Computed values

Calculations on Bi4MgO9 [P2/c] with HSE yield a computed E$_{g}$ (direct) of 2.56 eV.

With HSEsol, we obtain for Mg$_{4}$Al$_{6}$O$_{12}$Te [I$\bar{4}$3m, No. 217] a computed E$_{g}$ (direct) of 4.46 eV, a crystallographic density D$_{x}$ of 2.96 g/cm3 and a formation energy with respect to competing phases of 61 meV/atom.

Calculations on Bi$_{8}$In$_{3}$RuTa$_{3}$WO$_{28}$ [P1, No. 1] with HSE yield a magnetization M of 0.00 Bohr magnetons per atom.

Calculations on Ca3V2O8 [R-3m] with r2SCAN+rVV10 yield a crystallographic density D$_{x}$ of 3.55 g/cm3, a formation energy with respect to competing phases of -9 meV/atom and an E$_{coh}$ per atom of 6.15 eV per atom. As measured, Ca3V2O8 (II, trigonal, R3c) has a density of 3.172 g/cm³.